Computed values

According to r2SCAN+rVV10, Mg₂GeSiN₄ [Pc] has a density of 3.84 g/cm³, an energy above competing phases of 3 meV/atom and a cohesive energy of 5.07 eV/atom.
At the r2SCAN+rVV10 level, Be₄PoSe₃ [I4̄2m] shows a density of 5.31 g/cm³, an energy above competing phases of 48 meV/atom and a cohesive energy of 3.95 eV/atom.
At the r2SCAN+rVV10 level, MnSnO4 [P21/c] shows a density of 6.23 g/cm³, an energy above competing phases of 54 meV/atom and a cohesive energy of 4.99 eV/atom.
According to r²SCAN, AcSi (actinium silicide) [Cmcm] has a density of 7.31 g/cm³, an energy above competing phases of 7 meV/atom, a cohesive energy of 4.74 eV/atom and a states at Fermi level of 0.50 per eV per atom.
At the r2SCAN+rVV10 level, Bi16MoSb15Te47I [Cm] shows a density of 6.97 g/cm³, an energy above competing phases of 23 meV/atom, a cohesive energy of 2.79 eV/atom and a states at Fermi level of 0.16 per eV per atom.
Experiment gives MgWO4 (P2/c) a density of 6.89 g/cm³. According to r2SCAN+U, magnesium tungstate [Cmcm] has a density of 5.70 g/cm³ and an energy above competing phases of 69 meV/atom.
According to GGA-PBEsol, Ca5Y4Ge10 [Cmmm] has a density of 4.92 g/cm³ and a states at Fermi level of 0.35 per eV per atom.
According to r²SCAN, CaBe₂Al₂N₄ (calcium beryllium aluminum nitride) [P4/m] has a density of 3.22 g/cm³, an energy above competing phases of 63 meV/atom and a cohesive energy of 5.37 eV/atom.
At the r²SCAN level, Mn₉Pt₂B₈ (manganese platinum boride) [Immm] shows a density of 8.81 g/cm³, an energy above competing phases of 37 meV/atom, a cohesive energy of 5.21 eV/atom and a states at Fermi level of 0.26 per eV per atom.
At the r2SCAN+rVV10 level, intermetallic LiIr₄Al₃ [I4/mmm] shows a density of 13.75 g/cm³, an energy above competing phases of 12 meV/atom, a cohesive energy of 6.27 eV/atom and a states at Fermi level of 0.21 per eV per atom.
According to r²SCAN, Cs₂PbS₃ (cesium lead sulfide) [C2/m] has a density of 4.12 g/cm³, an energy above competing phases of 45 meV/atom and a cohesive energy of 3.11 eV/atom.
In the lab, MgSiN2 (Pna21) shows a density of 3.12 g/cm³ (X-ray density, X-ray powder diffraction). According to r²SCAN, MgSiN2 [Pmc21] has a density of 3.16 g/cm³, an energy above competing phases of 73 meV/atom and a cohesive energy of 5.29 eV/atom.
At the r²SCAN level, GaAsSe [R3̄m] shows a density of 4.71 g/cm³, an energy above competing phases of 45 meV/atom and a cohesive energy of 3.19 eV/atom.
According to r²SCAN, RbNi12Cu3Zn7Te2 [P4/mmm] has a density of 8.06 g/cm³, an energy above competing phases of 42 meV/atom, a cohesive energy of 3.54 eV/atom and a states at Fermi level of 0.39 per eV per atom.
At the r²SCAN level, V3MoN5 [P63mc] shows a density of 6.68 g/cm³, an energy above competing phases of 68 meV/atom, a cohesive energy of 5.83 eV/atom and a states at Fermi level of 0.23 per eV per atom.
According to r2SCAN+rVV10, Bi₂HgO₄ (bismuth mercury oxide) [C2/m] has a density of 9.88 g/cm³, an energy above competing phases of 12 meV/atom and a cohesive energy of 3.54 eV/atom.